Calculated properties

At the rev-vdW-DF2 level, B2NP [P3m1] shows a reciprocal of the direction-averaged inverse hole effective mass of 0.333 m0.

According to PBE+D3(BJ), monoclinic Nb₂O₅ [P2₁/m, monoclinic] has a reciprocal of the direction-averaged inverse hole effective mass of 3.944 m0.

According to PBE+D3, K2NaAlF6 [Fm-3m] (+1.5% biaxial strain in the (111) plane, other dimensions held) (remark: doubtful) has a reciprocal of the direction-averaged inverse hole effective mass of 4.165 m0.

According to PBE, trigonal YBiAl₂O₆ [P3̄m1, trigonal] has a reciprocal of the direction-averaged inverse hole effective mass of 1.408 m0.

According to revTPSS, orthorhombic Y₃GeN₃O₂ [Fmm2, orthorhombic] has a reciprocal of the direction-averaged inverse hole effective mass of 0.943 m0.

At the GLLB-SC level, monoclinic YScInN₃ [C2/m, monoclinic] (at 4 GPa) shows a reciprocal of the direction-averaged inverse hole effective mass of 0.669 m0.

At the PBEsol level, cubic ordered AlP₀.₅As₀.₅ [F4̄3m, cubic] shows a reciprocal of the direction-averaged inverse hole effective mass of 0.280 m0 and a ΔE relative to the R3m configuration of -0.001 meV per atom.

According to rev-vdW-DF2, CdPb5S6 [Cmm2] (remark: doubtful: the gap is so narrow that the bands may be inverted) has a reciprocal of the direction-averaged inverse hole effective mass of 0.267 m0.

According to PBE+D3, anatase-type SnO2 [I41/amd] (+2.4% biaxial strain in the (001) plane, other dimensions held) (remark: doubtful) has a reciprocal of the direction-averaged inverse hole effective mass of 2.997 m0.

According to LDA, SbBN2 [R3] (on the lattice of AlBN2) has a reciprocal of the direction-averaged inverse hole effective mass of 0.872 m0.

At the PBE+SOC level, monoclinic Li₂AsPS₆ [Cm, monoclinic] (+3% biaxial strain in the (100) plane) (remark: doubtful) shows a reciprocal of the direction-averaged inverse hole effective mass of 1.145 m0.

According to GLLB-SC, tetragonal BaTiO3 [P4mm] (remark: doubtful) has a reciprocal of the direction-averaged inverse hole effective mass of 1.323 m0.